DFT results

Crystal, Case, Method, Remark, "F 1s BE (vs. E_vac of the adsorbate-free surface, one-point calibration to experiment) [eV]"
hydroxylated (-111) surface of monoclinic HfO2 with 2.3 terminal and 2.3 bridging OH groups per nm², "F atom (in F3S; bonded to S; F-S 1.70 Å) of reacted SF4 (split into F3S (on O) and F (on Hf)), at a coverage of 0.76/nm²", HSE06 ΔSCF on r²SCAN+rVV10 geometries, "its lab check passed, but had no case like this; other products may be lower", 689.86